First-principles data

[SCAN] TaW2MoN4 in Amm2, C substituting for N (next to 2 Ta and 4 W), 25% C: average DOS within approximately ±0.4 eV of the Fermi level = 0.349 states/eV per atom
[BLYP] BaPtAs in P213, (001) surface, 6.7 Å film (remark: doubtful: it includes the strain energy of another functional's geometry): E_surf = 0.43 J/m²
[optB88-vdW] W2SSe3 in P3m1, As atom occupying a S lattice site, 1/4 substitution (remark: doubtful: it includes the strain energy of another functional's geometry): substitutional energy = 2.01 eV
[PBE] In7N2P5 in Cm: lattice constant a = 13.30 Å, length of lattice vector b = 4.034 Å, c-axis lattice parameter = 12.01 Å, ∠(a, c) of the conventional cell = 95.00 °